First-principles data

We ran HSE06 on r2SCAN+rVV10 geometries on vacancy-compensated Hf-doped Al0.75Sc0.25N in the layered hexagonal phase, kept flat, with 6.25% Hf and 2.08% vacancies per cation site (epitaxially strained to the (0001) plane of the wurtzite phase at +1% biaxial strain, single Al32Sc12Hf3N48 SQS) (remark: not checked against measurements) and found that its valence band offset (this phase's VBM minus the wurtzite film's, aligned on the anions) is 0.68 eV and its anion-aligned CBM shift from the wurtzite film is -0.25 eV.